* Sn3Ge3SeS2Te3 (Cm): LDA mixing energy relative to SnGeSeTe and SnGeSTe in the R3m structure 2.252 meV atom⁻¹